DFT (LDA) gives a neutral As-on-P antisite (site 3 of 5) in InGa7P5As3 (Pm) (32-atom cell, from the pure elements) (remark: doubtful: it includes the strain energy of another functional's geometry) a defect formation energy of 0.10 eV.
DFT-r2SCAN gives a neutral In vacancy (site 6 of 8) in In8P4As3Sb (Cm) (32-atom cell, from the pure elements) (remark: doubtful) a defect formation energy of 3.90 eV.